{"compound": "ordered CuIn0.5Ga0.5O2", "space_group": "P-3m1, No. 164", "system": "neutral O monovacancy (V_O) (next to 1 Cu and 3 Ga), supercell of 32 atoms", "method": "DFT (LDA)", "calculated max. energy gap near EF [eV]": 0.697, "calculated gap between the highest occupied and lowest unoccupied levels [eV]": 0.697}
{"compound": "Zn2Cd5S6Se", "space_group": "R3m, No. 160", "system": "neutral Cd on the Zn site (Cd_Zn) (next to 4 S), 42-atom simulation cell, with respect to the elemental phases", "method": "DFT-r2SCAN", "defect formation enthalpy ΔHf [eV]": 0.05}
{"compound": "Rb2TeO2F4", "space_group": "C2/m, No. 12", "system": "(110) facet, film thickness 15.6 Å", "method": "SevenNet-l3i5 (machine-learned potential)", "surface energy γ [J/m²]": 0.15}
{"compound": "NbBe12", "space_group": "I4/mmm, No. 139", "system": "neutral Be monovacancy (V_Be) (14-fold site), Nb-rich environment, 52 atoms per supercell", "method": "DFT-PBEsol", "defect formation enthalpy ΔHf [eV]": 1.58}
{"compound": "AlRhCa2", "space_group": "R3m, No. 160", "system": "(11-20) facet, film thickness 8.4 Å", "method": "DFT-PBEsol", "remark": "doubtful", "average DOS within approximately ±0.2 eV of the Fermi level [states/eV per atom]": 0.677}
{"compound": "W2Mo2Ir3Pt", "space_group": "Pmm2", "system": "neutral W vacancy, 32-atom cell", "method": "DFT-HSE06", "average DOS within approximately ±0.4 eV of the Fermi level [states/eV per atom]": 0.542}
{"compound": "RbCsTeF6", "space_group": "P3, No. 143", "system": "neutral F self-interstitial (F_i), 27-atom simulation cell, with respect to the elemental phases", "method": "r²SCAN+D3(BJ)-ATM", "defect formation enthalpy ΔHf [eV]": -0.99}
{"compound": "HgSe", "space_group": "Pmmn, No. 59", "method": "HISS+SOC", "calculated band gap [eV]": 0.55, "measured": "HgSe (F-43m): band gap = 0.0 eV (zero-gap material)"}
{"compound": "ordered W0.5Mo2.5Al", "space_group": "P-4m2, No. 115", "system": "Mn on the W site (Mn_W), 1 out of 4", "method": "MS-PBEl", "remark": "doubtful: it includes the strain energy of another functional's geometry", "substitutional energy [eV]": 0.56}
{"compound": "Th3P4-type La3Te4", "method": "r²SCAN+SOC", "average DOS within approximately ±0.4 eV of the Fermi level [states/eV per atom]": 0.808}
{"compound": "Al5Ni2Co2Rh", "space_group": "P4/mmm, No. 123", "system": "(110) facet, film thickness 8.1 Å", "method": "DFT-PBEsol", "average DOS within approximately ±0.2 eV of the Fermi level [states/eV per atom]": 0.557, "spin polarization P close to the Fermi level [%]": -4.96, "maximum site-projected spin moment [Bohr magnetons]": 0.409}
{"compound": "PtKF6", "space_group": "R-3m, No. 166", "system": "(11-20) facet, film thickness 3.8 Å", "method": "r²SCAN+D3(BJ)+SOC", "remark": "doubtful: the average over energy may be far from the value at the Fermi level itself, and can even change the other way", "average DOS within approximately ±0.2 eV of the Fermi level [states/eV per atom]": 0.704}